- MnFeNi2 (C2/m), +2% uniaxial strain along [100]: DFT-PBE (remark: not the ground state) longest Mn–neighbour distance in the first coordination sphere 2.576 angstrom, average Poisson strain -0.334 %